Computed values

* sodium actinium telluride NaAcTe2 (R-3m, #166), (0001) surface plane: band alignment in G0W0 (on r2SCAN's bands) (remark: about 0.9 eV more on a face of like energy) G₀W₀ ionisation potential (IP) 4.95 eV, G0W0 electron affinity of the most stable surface 2.18 eV
* Li2CaSiO4 (I-42m), (100) surface: band alignment in G0W0 (on r2SCAN's bands) G₀W₀ ionisation potential (IP) 9.87 eV, EA (G0W0) 1.19 eV
* sodium praseodymium yttrium oxide Na3Pr2YO6 (C2/m, #12), (131) surface plane: band alignment in G0W0 (on r2SCAN's bands) (remark: 4f levels left out) G₀W₀ ionisation potential (IP) 6.05 eV, EA (G0W0) -0.41 eV, VBO relative to Si (G_0W_0, lowest-energy facet, positive for a VBM below that of Si) 0.12 eV, minimum band offset relative to Si (G0W0) 0.12 eV, CBO vs Si (G0W0, most stable face) 5.03 eV
* cesium lithium aluminum arsenide Cs2LiAlAs2 (Ibam, #72), (010) surface plane: band alignment in G0W0 (on r2SCAN's bands) G₀W₀ ionisation potential (IP) 2.35 eV, G0W0 electron affinity of the most stable surface -0.27 eV
* barium strontium titanium oxide Ba2SrTi2O7 (I4/mmm, #139), (001) surface plane: G₀W₀@r2SCAN, with the vacuum from r2SCAN G₀W₀ ionisation potential (IP) 4.15 eV, EA (G0W0) 0.41 eV